Relaxed structures from a DFT study of In on As's site near the interface of HfO2 on In-terminated InAs(001)

They can include metastable forms and reference structures, such as a clean host or a free molecule. Learned potentials proposed many of the starting structures, and made any amorphous part.

A periodic cell (As79H4Hf84In97O190, charge -2), relaxed in HSE06:
454
Lattice="12.2171 12.2171 0 -12.2171 12.2171 0 -0.5656 0.4822 28.2393" pbc="T T T"
O -11.178 12.939 0.067
O 1.078 12.918 0.057
In -6.358 15.543 0.196
In 5.917 15.47 0.244
In 0.115 2.671 0.411
In -3.596 6.879 0.408
In -2.835 11.901 0.432
In 9.346 11.915 0.439
In 0.156 14.864 0.441
In -3.611 19.106 0.392
In 2.846 18.732 0.723
In 2.791 6.543 0.754
In 2.94 12.234 0.876
In -9.289 12.253 0.863
As -1.539 20.207 1.538
As -1.547 7.948 1.621
As -4.823 4.893 1.734
As -4.886 17.137 1.663
As 1.312 4.647 1.811
As -4.805 10.824 1.775
As 7.409 10.807 1.781
As -1.784 13.826 1.809
As 10.457 13.831 1.848
As 1.355 16.871 1.768
As -7.657 8.039 1.876
As 4.543 8.045 1.874
As -7.592 13.887 1.954
As 4.614 13.887 1.979
As 1.297 10.655 2.099
As 1.325 22.849 2.08
In -0.297 6.233 3.235
In 9.057 9.265 3.244
In -3.312 15.567 3.222
In -0.332 18.461 3.167
In 2.988 3.216 3.331
In -3.178 9.296 3.255
In 2.944 15.435 3.34
In 8.911 15.498 3.266
In -6.301 6.336 3.385
In 5.939 6.358 3.378
In 12.029 12.314 3.408
In -0.219 12.369 3.413
In 2.927 9.256 3.547
In -6.188 12.322 3.479
In 6.035 12.316 3.463
In 2.949 21.472 3.575
As 1.391 1.688 4.836
As -1.743 4.719 4.843
As 1.318 19.883 4.831
As 4.418 4.788 4.887
As 1.305 7.659 4.872
As -4.704 7.823 4.866
As 7.503 7.85 4.879
As -1.757 10.829 4.899
As 10.473 10.806 4.896
As -4.71 13.929 4.877
As 1.421 13.867 4.86
As 7.512 13.934 4.91
In -1.718 16.948 4.89
As 4.392 17.004 4.894
As -7.75 10.848 4.993
As 4.465 10.839 4.985
In -0.151 3.202 6.352
In 2.855 6.228 6.444
In -3.241 6.261 6.389
In -0.175 9.287 6.355
In 5.996 9.31 6.444
In -9.34 12.386 6.417
In -3.223 12.404 6.434
In 2.892 12.371 6.407
In 9 12.355 6.43
In -6.259 15.441 6.388
In -0.118 15.399 6.385
In 5.915 15.446 6.389
In 2.806 18.45 6.447
In -3.277 18.476 6.433
In -0.173 21.45 6.356
In -6.22 9.309 6.463
As -1.655 1.669 7.905
As -4.789 4.768 7.921
As -1.701 7.774 7.915
As 4.41 7.778 7.928
As 1.375 10.791 7.899
As -7.843 13.947 7.927
As -1.633 13.855 7.949
As 4.375 13.938 7.938
As 4.405 19.988 7.917
As 1.369 23.001 7.883
As 1.301 4.738 7.97
As -4.706 10.836 7.995
As 7.504 10.83 8.004
As 1.341 16.934 8.023
As -4.846 17.004 7.981
As -1.729 20.021 7.954
In -3.203 15.458 9.331
In -3.201 3.238 9.354
In -0.18 12.268 9.432
In -6.328 12.374 9.404
In 5.893 12.373 9.407
In -0.16 24.506 9.399
In 2.849 3.229 9.479
In -0.196 6.308 9.503
In 5.858 6.263 9.522
In -9.318 9.292 9.456
In -3.196 9.255 9.505
In 2.898 9.291 9.458
In 2.882 15.459 9.515
In -0.2 18.525 9.482
In 5.895 18.494 9.478
In -3.18 21.494 9.538
As -4.746 13.931 10.816
As 7.472 13.934 10.824
As -10.927 13.873 10.924
As 1.301 13.865 10.926
As -1.79 4.796 10.973
As -4.785 7.765 11.046
As -1.558 10.671 11.024
As -7.78 10.806 10.973
As 4.439 10.804 10.977
As -1.791 17.011 10.964
As 1.345 20.05 11.049
As -1.546 22.941 11.024
As 4.282 4.815 11.059
As 1.346 7.831 11.056
As 4.348 17.044 11.054
As -4.793 19.989 11.05
In -3.251 12.269 12.185
In 8.972 12.285 12.203
In -6.216 15.509 12.319
In 6.024 15.518 12.345
In -0.272 3.198 12.384
In -9.378 12.338 12.385
In 2.842 12.337 12.39
In -0.271 15.414 12.369
In -3.276 6.275 12.618
In -6.257 9.329 12.595
In 5.962 9.328 12.601
In -3.275 18.488 12.604
In 2.805 18.56 12.642
In 2.786 6.336 12.666
In -0.012 9.328 12.783
In -0.003 21.557 12.769
As -7.719 13.887 13.673
As -1.976 13.913 13.732
As 4.505 13.889 13.675
As 10.237 13.928 13.749
As -4.508 10.813 13.922
As 7.712 10.816 13.925
As 1.237 4.601 14.032
As 1.248 16.822 14.011
As -4.868 16.903 14.129
As -1.639 7.66 14.195
As -7.916 7.958 14.187
As 4.298 7.954 14.191
As -10.704 11.049 14.244
As 1.514 11.042 14.244
As 7.361 16.911 14.151
As -1.638 19.884 14.18
In -6.222 12.362 15.127
In 5.998 12.362 15.131
In -9.132 15.382 15.224
In 3.084 15.385 15.219
In -0.391 0.429 15.306
In -0.392 12.642 15.302
In -0.698 5.543 15.523
In -3.68 14.946 15.49
In 8.532 14.946 15.509
In -0.689 17.764 15.509
In -6.623 18.298 15.484
In 5.594 18.307 15.485
In -2.836 9.49 15.659
In -2.83 21.703 15.659
In -8.986 9.731 15.944
In 3.23 9.726 15.947
O -1.16 10.806 16.036
O -1.158 23.027 16.037
O -2.134 4.139 16.132
O 3.916 4.902 16.055
O -2.125 16.355 16.114
O 3.918 17.121 16.051
O -7.071 10.825 16.226
O 5.147 10.824 16.226
O -5.538 13.912 16.444
O 6.684 13.914 16.448
O -9.523 13.943 16.596
O 2.686 13.945 16.589
O -0.161 1.983 16.796
O -0.166 14.195 16.794
H -3.975 9.316 16.939
H 8.243 9.318 16.935
O -2.817 13.942 17.192
O 9.408 13.934 17.198
O 1.563 9.277 17.308
O 1.564 21.495 17.305
O 5.616 6.336 17.632
O -1.306 8.356 17.595
O 5.615 18.556 17.633
O -3.784 18.762 17.649
O -1.306 20.575 17.589
O -0.434 5.38 17.69
O -3.785 6.543 17.654
Hf -0.282 10.116 17.732
O -0.435 17.597 17.682
Hf -0.281 22.334 17.731
Hf -1.512 3.23 17.831
O -8.101 9.072 17.805
O 4.116 9.072 17.808
Hf -1.514 15.451 17.822
Hf -10.772 13.916 18.027
Hf 1.441 13.917 18.024
Hf 3.858 5.303 18.061
Hf 3.856 17.52 18.057
Hf -6.547 10.377 18.179
Hf 5.671 10.376 18.179
O -11.434 11.953 18.304
O 0.781 11.953 18.306
Hf -6.38 14.046 18.276
Hf 5.838 14.047 18.279
O -7.526 15.591 18.303
O 4.689 15.59 18.299
O 2.272 3.935 18.546
Hf -1.983 6.728 18.5
O -4.69 11.405 18.524
O 7.528 11.405 18.527
O -7.312 12.302 18.493
O 4.906 12.302 18.492
O 2.271 16.152 18.54
Hf -1.981 18.946 18.495
O -2.106 10.911 18.61
O 10.112 10.91 18.613
O 2.286 6.554 18.688
O 2.286 18.771 18.685
Hf -3.147 12.726 18.802
Hf 9.071 12.723 18.808
Hf -5.143 6.816 18.985
O -5.316 8.895 18.984
O 6.902 8.894 18.982
Hf -5.14 19.033 18.982
O -2.472 4.597 19.146
Hf 2.564 8.694 19.081
O -2.475 16.814 19.138
Hf 2.564 20.911 19.078
O 0.105 3.098 19.202
O 0.101 15.318 19.199
O -4.667 14.255 19.268
O 7.553 14.256 19.27
Hf 0.763 5.172 19.438
Hf 0.761 17.388 19.436
O -2.194 14.348 19.642
O 10.024 14.348 19.648
O 0.455 9.622 19.67
Hf -3.587 9.972 19.716
Hf 8.631 9.969 19.717
O -9.613 13.539 19.671
O 2.603 13.541 19.668
O 0.456 21.838 19.669
O -9.328 10.607 19.755
O 2.887 10.608 19.756
O -3.207 7.793 19.852
O -3.206 20.009 19.851
O 4.343 5.141 20.031
O -0.471 6.864 19.974
O 4.344 17.357 20.026
O -0.471 19.081 19.97
O -4.989 5.083 20.06
O -4.989 17.302 20.059
O -7.903 7.939 20.18
O 4.313 7.937 20.184
O -6.894 10.472 20.235
O 5.322 10.47 20.235
Hf -8.744 15.455 20.223
Hf 3.472 15.455 20.217
Hf -3.755 15.734 20.318
Hf 8.462 15.735 20.321
Hf -11.013 11.499 20.403
Hf 1.202 11.502 20.404
O -7.172 14.124 20.416
O 5.047 14.125 20.412
Hf -7.995 12.145 20.455
Hf 4.221 12.144 20.453
O -0.494 12.537 20.595
O 11.726 12.536 20.593
O -3.223 11.855 20.737
O 8.994 11.854 20.741
O 2.13 4.912 20.982
O 2.129 17.124 20.977
Hf -0.692 2.392 21.11
O 1.818 7.871 21.102
Hf -0.698 14.61 21.11
O 1.819 20.086 21.097
O -2.012 9.544 21.234
O -2.01 21.76 21.235
Hf -0.078 8.429 21.263
Hf -0.078 20.643 21.263
O -0.301 4.55 21.396
Hf 3.442 6.525 21.405
O -5.356 7.314 21.449
O -0.302 16.769 21.397
Hf 3.442 18.74 21.398
O -5.357 19.532 21.449
Hf -6.617 8.918 21.488
Hf 5.6 8.918 21.49
O -4.562 9.772 21.682
O 7.656 9.772 21.679
O 1.204 2.532 21.843
O -9.593 12.19 21.814
O 2.623 12.193 21.813
O 1.196 14.747 21.848
O -6.426 12.359 21.895
O 5.79 12.358 21.891
O -2.503 3.259 21.983
O -3.357 5.863 22.03
Hf -3.361 7.963 22.003
O -5.261 15.521 22.012
O -2.504 15.48 21.977
O 6.958 15.521 22.013
O -3.36 18.081 22.034
Hf -3.359 20.179 22.003
Hf -1.661 11.522 22.09
Hf 10.56 11.522 22.089
O 0.379 10.45 22.161
O 0.382 22.663 22.161
Hf -5.338 5.32 22.314
O -8.501 15.129 22.262
O 3.713 15.127 22.256
Hf -5.341 17.536 22.31
O -7.25 17.829 22.484
O 4.97 17.827 22.48
O -1.379 7.458 22.64
Hf -6.719 14.186 22.591
Hf 5.497 14.187 22.585
O -1.376 19.674 22.642
O -1.078 1.187 22.701
O -1.09 13.405 22.702
Hf -1.677 5.108 22.814
O -7.989 8.055 22.77
O 4.223 8.059 22.773
Hf -1.68 17.321 22.819
Hf 1.392 4.487 22.879
Hf 1.391 16.704 22.878
O -6.652 10.114 23.22
O 5.57 10.113 23.221
Hf -5.087 11.418 23.165
Hf 7.134 11.42 23.158
Hf -9.908 13.684 23.229
Hf 2.31 13.689 23.229
O 2.711 5.9 23.299
O 2.706 18.122 23.285
O -3.198 12.243 23.429
O 9.021 12.254 23.422
O 0.058 5.638 23.841
O 0.058 17.846 23.849
O -3.638 8.076 23.956
Hf -2.393 14.161 24.021
Hf 9.824 14.17 24.003
O -3.634 20.308 23.955
O -1.161 3.529 24.143
O -1.38 10.626 24.053
O -8.133 13.28 24.068
O -5.529 13.282 24.077
O 4.09 13.278 24.062
O 6.69 13.287 24.07
O -1.375 22.862 24.05
O -1.168 15.741 24.15
O 1.855 3.179 24.306
O -5.413 5.38 24.314
O -11.237 12.643 24.33
O 0.979 12.644 24.323
O 1.858 15.4 24.309
O -5.43 17.599 24.311
Hf 4.53 6.161 24.406
Hf 0.718 10.595 24.38
Hf 4.52 18.387 24.394
Hf 0.717 22.81 24.38
Hf -7.965 9.265 24.557
Hf 4.25 9.263 24.555
O -2.418 5.77 24.655
O 0.367 8.59 24.698
O -9.476 10.606 24.693
O 2.739 10.603 24.686
O -2.421 17.991 24.65
O 0.359 20.808 24.698
Hf -1.646 7.833 24.792
Hf -1.65 20.049 24.798
O -3.876 15.25 24.86
O 8.346 15.255 24.86
O -4.492 10.541 24.961
O 7.728 10.558 24.959
O -6.481 7.833 25.064
O 5.738 7.836 25.059
O 3.16 19.885 25.226
O 3.17 7.662 25.251
O -8.116 16.798 25.427
O 4.099 16.791 25.385
O -1.567 13.15 25.531
O 10.647 13.168 25.522
Hf -2.627 11.199 25.645
Hf 9.593 11.218 25.644
Hf -0.701 4.811 25.749
Hf -4.755 8.587 25.723
Hf 7.459 8.6 25.717
Hf -0.705 17.023 25.759
Hf -3.989 4.884 25.882
Hf -5.22 14.039 25.95
Hf 6.995 14.047 25.939
Hf -3.998 17.104 25.88
O -2.555 9.128 26.021
Hf -8.322 12.254 25.993
Hf 3.901 12.264 25.984
O -2.543 21.369 26.022
Hf 1.33 7.357 26.091
O -7.197 10.426 26.064
O 5.019 10.434 26.054
Hf 1.33 19.574 26.092
O 1.325 5.332 26.206
O -0.713 6.832 26.242
O 1.329 17.546 26.223
O -0.714 19.047 26.244
Hf 2.516 3.679 26.268
O 0.285 11.117 26.333
Hf -11.853 13.207 26.296
Hf 0.379 13.22 26.288
Hf 2.537 15.907 26.27
O 0.272 23.329 26.334
O -9.798 13.68 26.381
O 2.433 13.692 26.364
O 0.215 3.116 26.613
O -4.161 6.766 26.614
O -3.984 12.709 26.637
O 8.225 12.73 26.642
O 0.208 15.325 26.618
O -4.158 19 26.589
O -6.938 13.453 26.663
O 5.281 13.461 26.668
O -2.285 4.402 26.911
O -5.359 15.856 26.94
O -2.304 16.627 26.897
O 6.879 15.854 26.958
H 2.898 6.69 27.401
H 2.951 18.942 27.355
O -2.088 11.151 27.639
O 10.13 11.226 27.637
O 1.012 8.433 27.741
O -5.286 8.907 27.666
O 6.917 8.928 27.651
O 1.029 20.645 27.736
O -8.701 11.514 27.864
O 3.514 11.515 27.855
O -8.89 16.217 27.987
O 3.422 16.229 27.954
In -0.356 10.029 28.192
In -7.006 10.132 28.23
In 5.2 10.134 28.22
In -0.395 22.22 28.184
